When gaseous Zn(GeH3)Cl (name: chloro(germyl)zinc) is calculated with ωB97M-V//ωB97X-D3(BJ), the Ge 4p AO contribution to the ionized MO (vertical ionization) is 50 %, the Cl 3p AO contribution to the ionized MO (vertical ionization) is 19 %, the Zn 4s AO contribution to the ionized MO (vertical ionization) is 11 %, the H 1s AO contribution to the ionized MO (vertical ionization) is 9 %, the proportion of the orbital vacated on vertical ionisation lying outside the occupied shells of the free atoms is 8 % and the r.m.s. radius of the orbital that loses an electron on vertical ionisation is 2.1 Å.